First-principles data

When gaseous Sn(SH)4⁻ (doublet, anion of: tetrakis(sulfanyl)tin) is calculated with ωB97X-D3(BJ), the Hirshfeld atomic charge of Sn is 0.20 e, the least positive Hirshfeld charge on one sulfanyl ligand is -0.32 e, the most positive Hirshfeld charge on one sulfanyl ligand is -0.28 e, the Hirshfeld spin population ρ_spin(Sn) is 0.40, the lowest Hirshfeld spin population on one sulfanyl ligand is 0.05 and the highest Hirshfeld spin population on one sulfanyl ligand is 0.25.